Computed values

| crystal | case | functional | remark | result |
|---|---|---|---|---|
| reaction Ru(C2H5)Cp(CO)2* → RuCp(CO)2* + C2H5* on Ru(0001) precovered with 7.5 CO per nm² | periodic surface cell of 1.59 square nanometres | harmonic transition-state theory on r²SCAN+rVV10//rev-vdW-DF2 | the same calculation in rev-vdW-DF2 missed its lab check on clean surfaces' barriers; may be too fast, as any rise to the separated fragments isn't counted | log10 k_fwd (s⁻¹) at 200 °C 8.6; log10 k_fwd (s⁻¹) at 300 °C 9.3; log10 k_fwd (s⁻¹) at 400 °C 9.8; decadic logarithm of the reactive sticking coefficient at 300 °C in the absence of blocking by the layer 0.0 |
| Mo((CH3)3CN)2(N(CH3)2)2* dissociating to Mo(CH3C(CH2)(CH3)N)((CH3)3CN)(N(CH3)2)2* + H* on Mo(321) with θ(B) = 16.2 nm⁻² | periodic surface cell of 1.67 square nanometres | harmonic transition-state theory on r²SCAN+rVV10//rev-vdW-DF2 | the same calculation in rev-vdW-DF2 missed its lab check on clean surfaces' barriers; an adsorbed state may be short-lived; the barrier may be far too high, as the path may not begin at the reactant's lowest pose; may be too fast, as any rise to the separated fragments isn't counted | log10 k_fwd (s⁻¹) at 200 °C -0.1; log10 k_fwd (s⁻¹) at 300 °C 2.2; log10 k_fwd (s⁻¹) at 400 °C 3.9 |
| reaction Ir(hfac)(CO)2* → Ir(CF3C(O)CC(CF3)O)(CO)2* + H* on Ir(211) precovered with 5.5 H per nm² | 1.82 nm² cell, hfac: hexafluoroacetylacetonate | harmonic transition-state theory on optB88-vdW//rev-vdW-DF2 | the same calculation in rev-vdW-DF2 missed its lab check on clean surfaces' barriers; may be too fast, as any rise to the separated fragments isn't counted | log10 k_fwd (s⁻¹) at 200 °C -0.3; log10 k_fwd (s⁻¹) at 300 °C 2.0; log10 k_fwd (s⁻¹) at 400 °C 3.7; decadic logarithm of the reactive sticking coefficient at 300 °C in the absence of blocking by the layer 0.0 |
| reaction Rh(cod)(Cp)* + O* → Rh(cod)* + cyclo[CH(O)CHCHCHCH]* on Rh(100) | cod: 1,5-cyclooctadiene | harmonic transition-state theory on RPBE//rev-vdW-DF2 | the path may rise further; the barrier may be too low, as DFT didn't follow the whole path; only an estimate, as no saddle converged | log10 of the forward rate constant in site⁻¹ s⁻¹ at 200 °C and unit coverages 6.7; log10 of the forward rate constant in site⁻¹ s⁻¹ at 300 °C and unit coverages 7.7; log10 of the forward rate constant in site⁻¹ s⁻¹ at 400 °C and unit coverages 8.4; log10 of the reverse rate constant in s⁻¹ at 300 °C, per site at unit coverages -0.3 |
| formation of SiH2Cl* and H* from SiH3Cl* on the Co/Si-terminated CoSi(100) slab at an initial coverage of 13.7 Si* per nm² | periodic surface cell of 1.17 square nanometres | harmonic transition-state theory on RPBE//rev-vdW-DF2 | the reactant is unbound in this method, so this means little | log10 k_fwd (s⁻¹) at 200 °C 3.6; log10 k_fwd (s⁻¹) at 300 °C 4.9; log10 k_fwd (s⁻¹) at 400 °C 5.8 |
| CH3NC(CH3)O* + O* → CH3C(O)NCH2* + OH* on Co(0001) | - | harmonic transition-state theory on optB88-vdW//rev-vdW-DF2 | the same calculation in rev-vdW-DF2 missed its lab check on barriers | log10 of the forward rate constant in site⁻¹ s⁻¹ at 200 °C and unit coverages -0.4; log10 of the forward rate constant in site⁻¹ s⁻¹ at 300 °C and unit coverages 1.9; log10 of the forward rate constant in site⁻¹ s⁻¹ at 400 °C and unit coverages 3.5; log10 of the reverse rate constant in s⁻¹ at 300 °C, per site at unit coverages 4.8 |
| the reaction Cu(dmap)2* → Cu(CH3N(CH3)CH2C(CH3)O)(dmap)* + H* on Al/Cu-terminated η2-CuAl(001) (axes b < c < a) | dmap: 1-dimethylamino-2-propoxide | harmonic transition-state theory on optB88-vdW//rev-vdW-DF2 | the same calculation in rev-vdW-DF2 missed its lab check on barriers; it probably has a faster way to split | log10 k_fwd (s⁻¹) at 200 °C -3.2; log10 k_fwd (s⁻¹) at 300 °C -0.1; log10 k_fwd (s⁻¹) at 400 °C 2.1; log10 of the reverse rate constant in s⁻¹ at 300 °C, per site at unit coverages 4.2; log10 of the probability of reaction per surface impingement from the gas at 300 °C 0.0 |
| the reaction ScCl3* + SiCl3* → ScCl2* + SiCl4* on Sc/Si-terminated ScSi(010) (axes c < a < b) | - | harmonic transition-state theory on r²SCAN+rVV10//rev-vdW-DF2 | the same calculation in rev-vdW-DF2 missed its lab check on barriers; only an estimate, as no saddle converged; a reactant or product has no intact minimum; further bonds break past the saddle | log10 of the forward rate constant in site⁻¹ s⁻¹ at 200 °C and unit coverages -31.7; log10 of the forward rate constant in site⁻¹ s⁻¹ at 300 °C and unit coverages -23.6; log10 of the forward rate constant in site⁻¹ s⁻¹ at 400 °C and unit coverages -17.9 |
| dissociation of adsorbed NH into adsorbed H and N on Al-terminated NiAl(100) | - | harmonic transition-state theory on r²SCAN+rVV10//rev-vdW-DF2 | the same calculation in rev-vdW-DF2 missed its lab check on barriers | log10 k_fwd (s⁻¹) at 200 °C -2.6; log10 k_fwd (s⁻¹) at 300 °C 0.2; log10 k_fwd (s⁻¹) at 400 °C 2.2; log10 of the reverse rate constant in s⁻¹ at 300 °C, per site at unit coverages -4.5 |
| surface dissociation step CH(ad) → C(ad) + H(ad) on RuAl(110), Al/Ru termination | - | harmonic transition-state theory on rev-vdW-DF2 | this method missed its lab check on barriers | log10 k_fwd (s⁻¹) at 200 °C 4.3; log10 k_fwd (s⁻¹) at 300 °C 5.9; log10 k_fwd (s⁻¹) at 400 °C 7.0; log10 of the reverse rate constant in s⁻¹ at 300 °C, per site at unit coverages 4.8 |
| the reaction CHCHC(C)CHCH* → CHCHCCHCH* + C* on Si-terminated HfSi(210) (axes b < c < a) | - | harmonic transition-state theory on rev-vdW-DF2 | this method missed its lab check on barriers; the surface itself rearranges | log10 k_fwd (s⁻¹) at 200 °C 4.9; log10 k_fwd (s⁻¹) at 300 °C 6.3; log10 k_fwd (s⁻¹) at 400 °C 7.4; log10 of the reverse rate constant in s⁻¹ at 300 °C, per site at unit coverages 6.8 |
| the reaction Zn(C2H5)2* + WO2Cl2* → Zn(C2H5)2Cl* + WO2Cl* on W(110) | - | harmonic transition-state theory on rev-vdW-DF2 | this method missed its lab check on barriers; a pose with a barely broken bond is lower; the path's real top is probably higher; only an estimate, as no saddle converged | log10 of the forward rate constant in site⁻¹ s⁻¹ at 200 °C and unit coverages -3.7; log10 of the forward rate constant in site⁻¹ s⁻¹ at 300 °C and unit coverages -0.7; log10 of the forward rate constant in site⁻¹ s⁻¹ at 400 °C and unit coverages 1.3 |